Computed values

| Crystal | Space group | Case | Theory | Result |
|---|---|---|---|---|
| ZnCdO$_{2}$ | P3m1, No. 156 | - | SevenNet-0 (machine-learned potential) | shear modulus (Hill average) 25.31 GPa; Young's modulus (Hill average) 70.36 GPa; elastic constant C11 136.5 GPa; elastic constant C12 85.45 GPa; elastic constant C13 85.87 GPa; elastic constant C33 180.0 GPa |
| Al$_{2}$PAs (11$\bar{2}$0) surface | R3m, No. 160 | 3.9 Å film | revPBE | ionization potential 5.7 eV |